DFT results

monoclinic hafnium(IV) oxide (P21/c, monoclinic), Hf interstitial (Hf_i), net spin 1 μB at charge +1 and 0 μB at charge 0, in a metastable form at charge +1; HISS (remark: such values missed their lab check); E_em^vert (e⁻ capture, initial q = +1): 0.38 eV; vertical electron photoionization energy of the defect in charge state 0: 1.98 eV